* gas-phase reaction Pt(CO)2 → Pt(CO) + CO: ωB97M-V//PBE0-D3(BJ) (remark: not checked against measurements) bond dissociation enthalpy at 298 K 190.7 kJ/mol, Gibbs energy of reaction at 298 K and 1 bar 150 kJ/mol, Gibbs energy of reaction at 500 K and 1 bar 122 kJ/mol, Gibbs energy of reaction at 700 K and 1 bar 94 kJ/mol
* gas-phase reaction SiH3(SH) → SiH3 + SH: ωB97M-V//PBE0-D3(BJ) (remark: not checked against measurements) bond dissociation enthalpy at 298 K 371.7 kJ/mol, Gibbs energy of reaction at 298 K and 1 bar 330 kJ/mol, Gibbs energy of reaction at 500 K and 1 bar 301 kJ/mol, Gibbs energy of reaction at 700 K and 1 bar 273 kJ/mol
* gas-phase reaction IrCp(CO)(PMe3) → IrCp(PMe3) + CO: PBE0-D3(BJ) (remark: not checked against measurements) bond dissociation enthalpy at 298 K 318.3 kJ/mol, reaction entropy at 298 K and 1 bar 166 J/(mol K)
* gas-phase reaction Ni(dmae)2 → Ni(dmae) + dmae, dmae: 2-dimethylaminoethoxo: PBE0-D3(BJ) (remark: not checked against measurements; a ground state's spin is unsure) bond dissociation enthalpy at 298 K 408.2 kJ/mol, reaction entropy at 298 K and 1 bar 244 J/(mol K)
* gas-phase reaction BMe(NH2)2 → B(NH2)2 + Me: ωB97M(2)//PBE0-D3(BJ) (remark: not checked against measurements) bond dissociation enthalpy at 298 K 443.5 kJ/mol
* the gas-phase reaction Co(MeCp)(C4H6) → Co(MeCp) + butadiene, C4H6: butadiene: ωB97M(2)//PBE0-D3(BJ) (remark: not checked against measurements; far from the other functionals) bond dissociation enthalpy at 298 K 427.5 kJ/mol
* gas-phase reaction Ba(dmap)2 → Ba(dmap) + dmap, dmap: 1-dimethylamino-2-propoxo: CCSD(T)//PBE0-D3(BJ) (remark: not checked against measurements) bond dissociation enthalpy at 298 K 441.6 kJ/mol
* the gas-phase reaction BCl2(OiPr) → BCl(OiPr) + Cl: CCSD(T)//PBE0-D3(BJ) (remark: not checked against measurements) bond dissociation enthalpy at 298 K 495.9 kJ/mol
* the gas-phase reaction SiCl3(NC4H8) → SiCl3 + NC4H8, NC4H8: pyrrolidino: ωB97M(2)//PBE0-D3(BJ) (remark: not checked against measurements) bond dissociation enthalpy at 298 K 413.0 kJ/mol
* the gas-phase reaction ReF6 → ReF5 + F: r²SCAN-D4//PBE0-D3(BJ) (remark: spin-orbit coupling is treated only roughly) bond dissociation enthalpy at 298 K 427.9 kJ/mol
* gas-phase reaction WCl5(AsH3) → WCl5 + AsH3: r²SCAN-D4//PBE0-D3(BJ) (remark: this method missed its lab check; spin-orbit coupling is treated only roughly) bond dissociation enthalpy at 298 K 43.1 kJ/mol
* gas-phase reaction BCl2(hmds) → BCl2 + hmds, hmds: bis(trimethylsilyl)amido: ωB97M-V//PBE0-D3(BJ) (remark: not checked against measurements) bond dissociation enthalpy at 298 K 557.6 kJ/mol, Gibbs energy of reaction at 298 K and 1 bar 492 kJ/mol, Gibbs energy of reaction at 500 K and 1 bar 447 kJ/mol, Gibbs energy of reaction at 700 K and 1 bar 404 kJ/mol